First-principles data

## Rb2HgTe (space group Fm-3m)
r2SCAN+rVV10 results
calculated density: 5.39 g cm⁻³
energy above the convex hull of competing phases: 6 meV/atom
E_coh per atom: 2.12 eV/atom

## triclinic Ir4TaHfB4 (space group P1)
r2SCAN results
elastic shear modulus: 125.9 GPa
Young's modulus: 331 GPa

## cubic Ir2HfCa (space group Fm-3m)
PBE results
E_f: -0.56 eV/atom

## quadruple perovskite MnBi2Cs4Cl12
r2SCAN+U+rVV10 results
calculated density: 4.01 g cm⁻³
energy above the convex hull of competing phases: -1 meV/atom